DFT results

| Compound | Space group | System | Functional | EC − ED for S (HSE06) [eV] | Defect acceptor charge transition level (CTL) relative to EV from the HSE06 hybrid functional [eV] | HSE06-calculated depth ΔE of the deepest defect level from the closer of Ec and Ev [eV] |
|---|---|---|---|---|---|---|
| GaAl4As5 | I-4 | S on As's site | the study of a defect in HSE06 (with r²SCAN+rVV10's lattice and size correction) | 0.09 | 1.98 | 0.09 |
| tetragonal AlZnAsTe | #113 | S substitutional on As (S_As) | the study of a defect in HSE06 (in r²SCAN's lattice) | 0.24 | 2.14 | 0.24 |